Calculated properties

According to RPBE + transition-state theory with r2SCAN vibrations, Ir on Al's site paired with one Al vacancy in IrAl in Pm-3m (remark: the same calculation in r2SCAN missed its lab check on diffusion in compounds; an unusually small prefactor, for which the harmonic approximation is untested) has a log10(D_defect / cm² s⁻¹) at 300 °C of -17.3. According to RPBE + transition-state theory with r2SCAN vibrations, Al on Sc's site paired with one Sc vacancy in Al2Sc in Fd-3m (remark: the same calculation in r2SCAN missed its lab check on diffusion in compounds) has a log10(D_defect / cm² s⁻¹) at 300 °C of -11.9.